First-principles data

InS (R-3m), hole-type charge carriers; r²SCAN with spin–orbit coupling; Seebeck coefficient (1e+18 cm⁻³ doping, 300 K): 467 μV K⁻¹; Seebeck coefficient (1e+19 cm⁻³ doping, 300 K): 272 μV K⁻¹; Seebeck coefficient (1e+20 cm⁻³ doping, 300 K): 104 μV K⁻¹; Seebeck coefficient (1e+21 cm⁻³ doping, 300 K): 25 μV K⁻¹